HISS run on 4H-SiC (P63mc), Pt on Si's site, on the hexagonal site of Si, net spin 3 μB at charge -1 and 2 μB at charge -2 finished: offset ΔQ of the potential energy curve minima for charge states -1 and -2 = 0.75 amu^½ Å, maximum atomic displacement between charge states -1 and -2 = 0.08 Å
hybrid DFT (HSE06) run on beta-silicon nitride (P6_3/m), Si-site B paired with the H interstitial (B_Si–H_i), net spin moment: 1 μB for charge -1, 0 μB for charge -2, metastable defect configuration for charge -1 (remark: it has rearranged away from the named sites; one charge is never the lowest (negative U); the pair isn't bound at some charges) finished: offset ΔQ of the potential energy curve minima for charge states -1 and -2 = 1.00 amu^½ Å, maximum atomic displacement between charge states -1 and -2 = 0.10 Å
hybrid DFT (HSE06) run on a Si dangling bond (backed by two N and one O) near the interface of Si2N2O on Si(001), 3.4 Å into the amorphous Si2N2O from interface 2 (remark: one site in one model; one charge is only metastable; this method missed its lab check; includes rebonding) finished: total mass-weighted displacement, +1/-1 = 8.7 amu^½ Å
HISS run on c-indium(III) oxide, O interstitial (O_i), net spin moment: 0 μB for charge +2, 1 μB for charge +1, metastable defect configuration for charge +2 finished: offset ΔQ of the potential energy curve minima for charge states +2 and +1 = 6.53 amu^½ Å, maximum atomic displacement between charge states +2 and +1 = 0.95 Å
DFT (r2SCAN) run on monoclinic hafnia (P2_1/c), Hf-site Os (OsHf), overall spin moment 1 μB when the defect charge is -1, 0 μB when it is -2 finished: offset ΔQ of the potential energy curve minima for charge states -1 and -2 = 4.31 amu^½ Å, maximum atomic displacement between charge states -1 and -2 = 0.21 Å
hybrid DFT (HSE06) run on zinc-blende SiGe, B interstitial (B_i), alloy with ordered site occupancy, spin-only moment 1 μ_B at charge state 0, 0 μ_B at charge state -1, higher-energy metastable configuration at charge state 0 (remark: one charge is never the lowest (negative U)) finished: offset ΔQ of the potential energy curve minima for charge states 0 and -1 = 4.32 amu^½ Å, maximum atomic displacement between charge states 0 and -1 = 0.45 Å
DFT (r2SCAN) run on α-quartz SiO2 (P3221), Fe on Si's site, net spin 3 μB at charge +1 and 4 μB at charge 0 finished: offset ΔQ of the potential energy curve minima for charge states +1 and 0 = 2.12 amu^½ Å, maximum atomic displacement between charge states +1 and 0 = 0.18 Å
HISS run on hexagonal gallium(III) nitride, Ga-site Mo (MoGa), overall spin moment 0 μB when the defect charge is +3, 1 μB when it is +2 finished: offset ΔQ of the potential energy curve minima for charge states +3 and +2 = 1.31 amu^½ Å, maximum atomic displacement between charge states +3 and +2 = 0.08 Å
DD-r2SCAN run on InGaZnO4 (P2/m), vacancy of O next to interstitial H, with its cations ordered, on the O site with 1 Ga + 3 In neighbours at a mean 2.15 Å, net spin 0 μB at charge +3 and 1 μB at charge +2, in a metastable form at charge +2 (remark: one charge is never the lowest (negative U); the pair isn't bound at some charges; an unsure charge correction) finished: offset ΔQ of the potential energy curve minima for charge states +3 and +2 = 3.77 amu^½ Å, maximum atomic displacement between charge states +3 and +2 = 0.20 Å
DFT (r2SCAN) run on w-aluminum nitride, N-on-Al antisite (NAl), overall spin moment 1 μB when the defect charge is -1, 2 μB when it is -2 finished: offset ΔQ of the potential energy curve minima for charge states -1 and -2 = 5.02 amu^½ Å, maximum atomic displacement between charge states -1 and -2 = 0.98 Å
hybrid DFT (HSE06) run on zinc-blende GaP (F-43m), Au on Ga's site, net spin 2 μB at charge 0 and 1 μB at charge -1 (remark: the spin is unsure) finished: offset ΔQ of the potential energy curve minima for charge states 0 and -1 = 2.34 amu^½ Å, maximum atomic displacement between charge states 0 and -1 = 0.10 Å
hybrid DFT (HSE06) run on interstitial H atom in the vicinity of the a-ZrO2/a-Al2O3 interface, on the a-ZrO2 side, 5.8 Å from interface 2, bonds: 1 O at charge +1, 2 Zr at charge -1 (remark: one site in one model; this method missed its lab check; includes rebonding) finished: total mass-weighted displacement, +1/-1 = 13.1 amu^½ Å
hybrid DFT (HSE06) run on interstitial O atom in the vicinity of the a-Al2O3/a-InGa3Zn2O8 interface, on the a-Al2O3 side, 2.9 Å from interface 2, bonds: 2 O at charge +2, 3 Al at charge -2 (remark: one site in one model; a metastable level; the glass itself may hold the carrier; this method missed its lab check; includes rebonding) finished: total mass-weighted displacement, 0/-1 = 5.4 amu^½ Å
hybrid DFT (HSE06) run on Ge dangling-bond center with three Ge-O back bonds near the interface of nitrided GeO2 on (001)-oriented Ge, 5.1 Å into the a-GeO2 from interface 1 (remark: one site in one model; this method missed its lab check) finished: total mass-weighted displacement, 0/-1 = 5.1 amu^½ Å
DFT (r2SCAN) run on diamond-cubic Ge (Fd-3m), N on Ge's site next to Si on Ge's site, net spin 0 μB at charge +1 and 1 μB at charge 0 (remark: one charge would lose its carrier to a band) finished: offset ΔQ of the potential energy curve minima for charge states +1 and 0 = 5.67 amu^½ Å, maximum atomic displacement between charge states +1 and 0 = 0.55 Å
DD-r2SCAN run on zinc-blende indium(III) phosphide (F-43m), In-site Li (LiIn), overall spin moment 0 μB when the defect charge is 0, 1 μB when it is -1 (remark: one charge would lose its carrier to a band) finished: offset ΔQ of the potential energy curve minima for charge states 0 and -1 = 11.97 amu^½ Å, maximum atomic displacement between charge states 0 and -1 = 0.98 Å